DFT results

HSE06 hybrid DFT predicts that a nearest-neighbor Sc_Hf–Ta_Hf pair in m-hafnium oxide (charge -1, spin 1/2, about C1 symmetry, nucleus: Sc with 7 O at 2.06 to 2.34 Å, part of the defect, 3.25 Å from the atom with the most spin) (remark: not checked against measurements) has an e²qQ/h of ⁴⁵Sc of -8.39 MHz and an EFG asymmetry parameter η of 0.74.

HSE06 hybrid DFT predicts that a nearest-neighbor Li_Mg–Sc_Mg pair in rock-salt magnesium oxide (charge +1, spin 1/2, about Cs symmetry, nucleus: Sc with 6 O at 2.06 to 2.13 Å, part of the defect, 3.6 Å from the atom with the most spin) (remark: not checked against measurements; HSE06, which gave the structure, may spread the hole too far) has an e²qQ/h of ⁴⁵Sc of 2.92 MHz and an EFG asymmetry parameter η of 0.36.